Computed values

## diamond cubic silicon (space group Fd-3m, no. 227), (Zn_{Si} + Zn_{Si}) complex, charge 0, spin 1, about D3d symmetry, nucleus: Si with 4 Si at 2.36 Å, 2.36 Å from the atom with the most spin, mean of 6 alike
PBEsol on HSE06 geometries results
remark: the ground state is unsure; probably depends on the cell's size; the isotropic part lacks core polarization
isotropic ²⁹Si hyperfine coupling a: 0.02 MHz
axial ²⁹Si hyperfine coupling b (A∥ = a + 2b): -0.54 MHz